Computed values

Formula; Case; Functional; Remark; ¹⁷O NMR quadrupolar coupling parameter C_Q [MHz]
amorphous InGaZnO4 of low density (4.75 g/cm³); O atom (bonded to 1 In and 2 Ga at 1.81 to 2.21 Å), defect-free, quenched sample 1; LAK on r2SCAN geometries; "such values missed their lab check; a learned potential made the glass"; 4.75
amorphous InGaZnO_x (In/Ga/Zn molar ratio 5/1/3); "O atom (bonded to 2 In and 2 Zn; 2.71 Å from the defect) at an O vacancy holding two H (charge 0; as two H on metals; the missing O was bonded to 3 In and 1 Ga; nearest metals Ga at 1.9 Å, In at 2.3 Å, In at 2.3 Å, In at 2.4 Å and In at 3.5 Å)"; LAK on r2SCAN geometries; "such values missed their lab check; a learned potential made the glass"; 2.38